How well do first-principles methods describe Nb2Al (P42/mnm)?

Density. Calculations give 6.94 g/cm³ with r2SCAN+rVV10 and 6.89 g/cm³ with r²SCAN. In the lab it is 6.87 g/cm³.

Lattice thermal conductivity at 300 K. Calculations give 18 W/(m K) with r²SCAN. Measurements give 11.8 W/(m K) (thermal conductivity).

Band gap. Calculations give 0.00 eV with r2SCAN+rVV10 and 0.00 eV with r²SCAN. Experiment gives 0 eV (a metal, no gap).